Task: estimate the r2SCAN result for a substitutional Zr impurity at the Mo site ($\mathrm{Zr_{Mo}}$) in Mo$_2$N (dimolybdenum nitride) in I4$_1$/amd (remark: not checked against measurements; the host's order may not be its lowest; the perfect host can distort, which makes this less sure; the ideal crystal is unstable in this method; may not be converged with the cell's size).
Answer: solution energy of Zr relative to bulk Zr and bulk Mo -2.11 eV